DFT results

Q: What does LDA give for In substituting for Sn (next to 3 S and 3 Te) in Pb3Sn2S2Te3 (Cm) (1 in 6)?
A: The computed HOMO-LUMO gap is 0.000 eV.

Q: What does HISS give for Eu2CoS2Te2O14 (P-1)?
A: The computed HOMO-LUMO gap is 0.094 eV and the maximum local spin moment is 6.422 μB.

Q: What does OFR2 give for a germanium atom occupying a gallium lattice site (site 1 of 3) in InGa3Te3Se (P3m1) (1/12 substitution)?
A: The computed HOMO-LUMO gap is 0.000 eV.

Q: What does LDA give for Ge3Ga2Si31 (Cm) (pair in the close arrangement)?
A: The computed HOMO-LUMO gap is 0.000 eV.